Simulation summary

[DFT (r2SCAN)] 4H-SiC (space group P63mc), Zn on C's site, 4H polytype, hexagonal (h) C site, charge +1, 3 unpaired electrons: Zn–Si distance to the 3 nearest Si neighbors = 2.19 Å, Zn–Si stretching force constant for the 3 nearest Si neighbors = 11.4 eV/Å², d(Zn–Si) for the 4th nearest Si atom = 2.20 Å, bond-stretching force constant k between Zn and its 4th closest Si atom = 10.5 eV/Å²
[hybrid DFT (HSE06)] diamond cubic Si, interstitial Zn atom, electrically neutral (remark: from a small supercell, whose images affect the defect strongly): Zn–Si distance to the 4 nearest Si neighbors = 2.45 Å, Zn–Si stretching force constant for the 4 nearest Si neighbors = 4.4 eV/Å², Zn–Si distance (5th to 10th nearest Si atoms) = 2.75 Å, Zn–Si stretching force constant for the 5th to 10th nearest Si atoms = 1.7 eV/Å²